DFT results

r2SCAN+rVV10 with HSE06 band edges run on Sr5P8 [C2/m], Si at the P position (Si_P), Wyckoff position 4i (0.45, 0, 0.34), at the chemical potential limit that most favours the defect (remark: further charges may be stable) finished: formation energy in the +1 charge state with the Fermi level at the valence band maximum = 0.37 eV, formation energy in the -1 charge state with the Fermi level at the valence band maximum = 0.84 eV
r²SCAN run on rutile GeO2 [P42/mnm], complex formed by Si at the Ge position and As at the Ge position (Si_Ge–As_Ge) finished: relative energy of the most stable configuration found at 4.41 Å separation (q = +1, closest pair set to zero) = 0.01 eV
HSE run on NdP5 [P21/m], (110) surface, ending in half a plane of P over NdP, from the bulk band edges (remark: 4f levels left out) finished: VBM depth below vacuum = 4.85 eV
r²SCAN run on kesterite-type SnMgCu2Se4 (110), Se-terminated, with CuMg beneath and, on the other side, Se-terminated, with CuSn beneath finished: averaged surface energy E_surf = 0.50 J/m^2, isotropic part of the mean tensile surface stress = 0.4 N/m
HSE run on gamma-InSe, N at the Se position (N_Se), 3a position with (x, y, z) = (0, 0, 0.28) finished: no-phonon line energy for electron trapping by the defect in charge state 0 = 0.82 eV, dFC (electron capture, initial charge state 0) = 0.18 eV, avg. phonon energy (e⁻ capture at q = 0) = 22 meV, lower bound on the electron–phonon coupling strength (Huang–Rhys S) for electron capture at defect charge 0 = 8.4, classical barrier for nonradiative electron capture in the 0 charge state = 0.56 eV, PL band maximum ħω_max for radiative capture of a CBM electron in charge state 0 = 0.64 eV
PBE0 run on α-Al2O3, complex formed by an Al vacancy and N at the O position (V_Al–N_O) (remark: N_O–v_Al(+2) can rearrange into a lower defect; N_O–v_Al can rearrange into a lower defect; v_Al can rearrange into a lower defect) finished: complex binding energy ((N_O-V_Al)^{2+} formed from N_O^{2+} + V_Al^{0}, positive means attraction) = 5.62 eV
r²SCAN run on Pd5Ca (10-11) [P6/mmm], Pd-terminated, with Pd and Pd beneath finished: vacuum work function = 4.57 eV
r2SCAN+rVV10 run on CaBaAs2 (10-11) [P-6m2], terminated by a half layer of As, with Ca beneath, from the bulk band edges finished: VBM depth below vacuum = 3.77 eV
r2SCAN+rVV10 run on Sn2ZnMgAs4 (101) [I-4], terminated by a half layer of As, with Zn, As and Sn beneath, from the bulk band edges finished: CBM depth below vacuum = 4.27 eV
r2SCAN+rVV10 with HSE06 band edges run on Mg5Rb2As4 [Cmcm], vanadium at the Mg position, site (0, 0.36, 0.61), multiplicity 8, Wyckoff letter f finished: (+/2+) defect level above the top of the valence band = 0.31 eV, (+/2+) defect level below the bottom of the conduction band = 1.79 eV, (0/+) defect level above the top of the valence band = 0.76 eV, (0/+) defect level below the bottom of the conduction band = 1.35 eV, (−/0) defect level above the top of the valence band = 1.98 eV, (−/0) defect level below the bottom of the conduction band = 0.13 eV
r²SCAN run on Pd2BaSb2 (101) [P4/nmm], PdSb-terminated, with PdSb and 2 Ba beneath finished: isotropic surface stress f (tensile positive) = 0.6 N/m
r2SCAN with HSE06 band edges run on α-V2Zn2O7, Zn-on-vanadium antisite defect (Zn_V), at the defect's most favorable μ limit (remark: further charges may be stable) finished: formation energy in the -3 charge state with the Fermi level at the valence band maximum = 11.66 eV
r2SCAN with HSE06 band edges run on scheelite-type VYO4, native vanadium interstitial finished: no. of unpaired electrons for defect charge -1 = 4
r2SCAN on a learned potential's paths run on ScBiS3 [R3c], Sc vacancy diffusion, ion charge: 3, path: the easiest finished: migration energy for hops restricted to the diffusing species' own sites = 2.43 eV
r²SCAN run on orthorhombic-I ZrO2 [Pbca], (112) surface, ending in O over 2 O, from the bulk band edges finished: VBM depth below vacuum = 7.08 eV
HSE run on InCrO4 [Cmcm], (001) surface, ending in half a plane of In over O, from the bulk band edges finished: VBM depth below vacuum = 7.04 eV